Calculated properties

formula, space group, case, theory, remark, ionization energy [eV]
As4S3Te3, -, "Se-on-Te substitution (SeTe) (6-fold site) in a sheet, 1 in 6", PBEsol, doubtful, 5.9
Pb4CdS5, Immm, "(010) surface, 11.7 Å film", PBEsol, -, 4.3